Crystal & Symmetry & Case & Functional & Remark & Result \\
\hline
TiMoN2 & P63/mmc & - & DFT-PBE & - & cell parameter a 2.862 Å; c-axis lattice parameter 11.17 Å; density 7.200 g/cm³; average nearest-neighbor distance ⟨dNN⟩ 2.154 Å; shortest interatomic distance d_min 2.145 Å \\
C14 HfAl2 & P63/mmc & - & vdW-DF-cx & - & N(E) within ~0.4 eV of EF 0.354 states/eV per atom \\
SrGeMoO6 & P312 & (11-20) surface, 10.3 Å film & DFT-PBE & - & average nearest-neighbor distance ⟨dNN⟩ 1.877 Å; slab thickness between the outermost nuclei 9.950 Å; shortest interatomic distance d_min 1.724 Å \\
rubidium manganese telluride RbMnTe2 & I-4m2, tetragonal & (100) surface, 8.6 Å film & PET-OMat-S (machine-learned potential) & - & γ_surf 0.22 J m⁻² \\
hafnium zirconium titanium silicide HfZrTi2Si8 & Cm, monoclinic & Mg on the Ti site (Mg_Ti), 1 in 4 & DFT-PBE & - & N(E) within ~0.4 eV of EF 0.255 states/eV per atom \\
Sn2S3Te & P21/m, monoclinic & - & hybrid DFT (HSE06) & doubtful: the step to a band edge, which was taken from another method's bands, may not hold here & calculated Eg 0.00 eV \\
TaNb2MoAl12 intermetallic & Pmmm, orthorhombic & neutral Mo antisite on the Nb site (Mo_Nb), 32-atom cell, from the pure elements & SCAN & doubtful: it includes the strain energy of another functional's geometry & defect formation energy 0.80 eV \\
rock-salt hafnium(III) nitride(001) surface & - & 9.1 Å film & DFT (r2SCAN) & doubtful: it includes the strain energy of another functional's geometry & γ_surf 1.75 J m⁻² \\
ZnCdSeTe(11-20) surface & P3m1, trigonal & 8.7 Å film & DFT-PBE & - & valence band maximum below the vacuum level 5.58 eV \\
Sc4AlInN6 & C2 & C substituting for N (site 1 of 3), 1 in 24 & DFT (r2SCAN) & - & maximum site-projected spin moment 0.291 μB \\
TiS2 (titanium disulphide) & P-3m1, trigonal & 2D slab, 3 layers & DFT (r2SCAN) & doubtful & N(E) within ~0.2 eV of EF 0.080 states/eV per atom \\
titanium iridium nickel silicide Ti2IrNiSi2 & P21/m, monoclinic & - & revPBE & - & N(E) within ~0.4 eV of EF 0.671 states/eV per atom \\
CuPt-ordered In2AsSb(11-20) surface & R3m, rhombohedral & 11.1 Å film & DFT-PBEsol & - & average nearest-neighbor distance ⟨dNN⟩ 2.673 Å; slab thickness between the outermost nuclei 9.765 Å; shortest interatomic distance d_min 2.608 Å \\
HfCl4 (hafnium(IV) chloride) & P2/c, monoclinic & - & DFT (r2SCAN) & - & CBM effective mass 2.88 m0 \\
AlCo4SiO8 & F-43m, cubic & - & DFT-PBE & - & magnetization M 0.93 μB/atom \\
AlZr2N MAX phase & - & C on the N site (C_N), 1 in 8 & WC & - & N(E) within ~0.4 eV of EF 0.375 states/eV per atom \\